Computed values

In2CuPt2Zr3Sb (#119), (102) surface by r2SCAN meta-GGA (remark: may be polar) => surface energy 1.7 J/m2
Pt6CuTe (Fm-3m), (111) surface by r²SCAN+rVV10 => surface energy 1.2 J/m2
Co3MnTi2 (#166), (10-17) surface by r2SCAN meta-GGA => surface energy 2.4 J/m2
CdRbBr3 (#62), (111) surface by r2SCAN meta-GGA (remark: perhaps lowered by a distortion) => surface energy 0.2 J/m2
Ta3Sc6C8 (#162), (2-1-11) surface by r2SCAN meta-GGA => surface energy 1.6 J/m2
Pa3LuN4 (#129), (110) surface by r2SCAN meta-GGA => surface energy 1.7 J/m2
RuZr6O (#2), (121) surface by r2SCAN meta-GGA => surface energy 1.9 J/m2
Bi2K (#129), (001) surface by r²SCAN+rVV10 => surface energy 0.2 J/m2
Y2C3N6 (#167), (01-12) surface by r2SCAN meta-GGA => surface energy 0.5 J/m2
SnPtTh (#216), (100) surface by r2SCAN meta-GGA => surface energy 1.3 J/m2
SnMg22Te24 (#38), (100) surface by r²SCAN+rVV10 => surface energy 0.4 J/m2
Cs2GeCl4 (#62), (201) surface by r²SCAN+rVV10 => surface energy 0.2 J/m2
La7SnTa7MoO32 (P1), (010) surface by r2SCAN meta-GGA => surface energy 1.0 J/m2
Ga38As33 (P31m), (10-10) surface by r²SCAN+rVV10 => surface energy 0.8 J/m2
Ca6IrCu5As6 (P-62m), (11-22) surface by r2SCAN meta-GGA => surface energy 0.9 J/m2
Zr4Sr4O11 (#6), (101) surface by r2SCAN meta-GGA (remark: may be polar) => surface energy 1.2 J/m2